Relaxed structures from a DFT study of the aqueous equilibrium [Sr(HSO4)(H2O)7]⁺ ⇌ [Sr(SO4)(H2O)7] + H⁺; ligand, in any protonation state: sulfate

They can include metastable forms and fragments. Learned potentials proposed many of the starting structures.

A dissolved species (15 H, 11 O, 1 S and 1 Sr atoms, charge +1, singlet), relaxed in B3LYP-D4 in a continuum of water:
28
pbc="F F F"
Sr -0.538 0.096 -0.012
O 1.022 -1.901 0.603
S 2.399 -1.991 1.105
O 3.314 -1.318 -0.019
O 2.906 -3.343 1.202
O 2.577 -1.194 2.322
O 2.006 0.964 -0.49
O -0.593 2.582 -0.764
O 0.468 0.602 2.335
O 0.248 -0.877 -2.292
O -2.635 0.28 -1.584
O -2.455 1.099 1.451
O -1.98 -1.988 0.514
H -0.07 -0.599 -3.164
H 2.32 1.679 0.088
H -3.022 -0.507 -1.998
H -3.28 1.437 1.068
H -1.638 -2.894 0.451
H -1.403 3.088 -0.929
H 0.668 1.492 2.661
H 1.159 -1.176 -2.437
H -2.308 1.633 2.247
H 2.158 1.285 -1.393
H -2.936 -2.063 0.378
H 0.085 2.996 -1.319
H 2.933 -0.42 -0.249
H 1.279 0.069 2.491
H -2.683 0.969 -2.265

A dissolved species (13 H, 10 O, 1 S and 1 Sr atoms, charge +1, singlet), relaxed in B3LYP-D4 in a continuum of water:
25
pbc="F F F"
Sr -0.235 -0.206 -0.017
O -0.209 2.352 0.725
S 0.801 2.866 -0.214
O 0.987 1.886 -1.293
O 2.179 2.905 0.592
O 0.603 4.23 -0.641
O -2.606 0.243 0.936
O 2.219 0.253 1.078
O -0.149 -1.163 2.381
O -1.596 0.242 -2.166
O -1.313 -2.529 -0.305
O 1.44 -1.399 -1.574
H -1.491 -2.988 -1.14
H 0.635 -1.569 2.782
H -3.348 -0.368 0.807
H -1.181 0.396 -3.029
H 2.958 -0.191 0.629
H 1.21 -2.176 -2.106
H -0.906 -1.585 2.816
H 2.103 -0.921 -2.096
H -3.002 1.128 0.925
H -2.447 -0.179 -2.365
H 2.318 0.019 2.015
H -1.353 -3.215 0.38
H 2.382 1.97 0.879

A dissolved species (15 H, 11 O, 1 S and 1 Sr atoms, charge +1, singlet), relaxed in B3LYP-D4 in a continuum of water:
28
pbc="F F F"
Sr 0.116 0.023 -0.547
O -1.537 -1.349 0.921
S -1.629 -1.594 2.366
O -2.808 -2.332 2.767
O -1.829 -0.157 3.036
O -0.374 -2.132 2.898
O 1.589 -1.394 1.08
O 0.093 1.291 1.858
O -2.162 1.289 -0.476
O 1.018 2.449 -0.862
O -0.224 -2.281 -1.703
O 2.385 -0.289 -1.805
O -0.51 0.581 -3.022
H -1.122 0.464 2.69
H 1.048 -1.719 1.833
H -0.253 -3.11 -1.201
H 2.413 -1.065 1.47
H 0.916 1.252 2.373
H -0.138 2.234 1.822
H -2.281 2.219 -0.725
H -2.758 1.15 0.276
H 1.388 2.769 -1.7
H 1.497 2.934 -0.172
H 0.155 -2.517 -2.563
H 2.984 -1.026 -1.607
H 2.965 0.46 -2.009
H -1.07 1.338 -3.252
H 0.13 0.512 -3.746

A dissolved species (13 H, 10 O, 1 S and 1 Sr atoms, charge +1, singlet), relaxed in B3LYP-D4 in a continuum of water:
25
pbc="F F F"
Sr -0.242 -0.204 -0.014
O -0.221 2.354 0.722
S 0.786 2.868 -0.221
O 0.973 1.885 -1.296
O 2.165 2.916 0.584
O 0.581 4.231 -0.651
O -2.608 0.23 0.957
O 2.211 0.267 1.08
O -0.14 -1.188 2.37
O -1.602 0.236 -2.164
O -1.363 -2.518 -0.308
O 1.447 -1.412 -1.543
H -1.526 -2.935 -1.168
H 0.642 -1.595 2.773
H -3.343 -0.389 0.823
H -1.191 0.437 -3.019
H 2.952 -0.177 0.636
H 1.212 -2.163 -2.11
H -0.899 -1.582 2.826
H 2.129 -0.927 -2.033
H -3.014 1.111 0.939
H -2.435 -0.21 -2.381
H 2.304 0.035 2.019
H -1.189 -3.253 0.301
H 2.369 1.983 0.876

A dissolved species with 12 outer waters (39 H, 23 O, 1 S and 1 Sr atoms, charge +1, singlet), relaxed in B3LYP-D4 in a continuum of water:
64
pbc="F F F"
Sr 0.236 -0.005 0.164
O -1.316 -1.405 1.776
S -1.467 -1.38 3.246
O -2.531 -2.235 3.73
O -1.926 0.09 3.603
O -0.177 -1.599 3.907
O 1.766 -0.594 2.207
O -0.442 1.631 2.181
O -2.235 0.92 -0.326
O 1.242 2.351 -0.471
O 0.212 -2.396 -0.868
O 2.69 -0.449 -0.869
O -0.154 0.484 -2.457
H -1.342 0.762 3.087
H 1.201 -1 2.902
H -0.524 -2.965 -0.526
H 2.551 -1.192 2.125
H 0.373 1.891 2.684
H -0.965 2.461 2.012
H -2.047 1.821 -0.675
H -2.593 0.422 -1.094
H 1.763 2.328 -1.289
H 1.792 2.869 0.168
H 0.197 -2.492 -1.853
H 2.949 -1.389 -0.718
H 3.425 0.086 -0.534
H -0.309 1.429 -2.61
H 0.632 0.248 -3.005
O -3.671 -2.974 -1.76
H -3.278 -2.154 -2.143
H -3.645 -3.625 -2.477
O -4.051 1.772 1.568
H -4.88 2.005 1.125
H -3.492 1.357 0.868
O 0.374 -2.637 -3.589
H -0.438 -2.318 -4.012
H 1.029 -1.917 -3.726
O -2.668 -0.578 -2.657
H -1.726 -0.308 -2.773
H -3.149 -0.181 -3.399
O 3.83 -2.362 1.975
H 3.551 -2.751 1.113
H 4.688 -1.948 1.799
O 2.789 3.727 1.329
H 3.724 3.803 1.078
H 2.501 4.637 1.508
O 2.134 -0.494 -3.545
H 2.76 -0.074 -4.153
H 2.526 -0.437 -2.64
O -2.06 3.736 1.669
H -2.867 3.172 1.692
H -1.85 3.813 0.713
O 2.782 -3.159 -0.427
H 3.084 -3.796 -1.092
H 1.805 -3.055 -0.558
O -1.912 -3.677 0.24
H -2.595 -3.449 -0.437
H -1.91 -2.927 0.869
O -1.257 3.434 -0.981
H -1.325 3.958 -1.793
H -0.307 3.187 -0.886
O 1.991 1.939 3.344
H 2.122 1.039 2.969
H 2.389 2.553 2.691
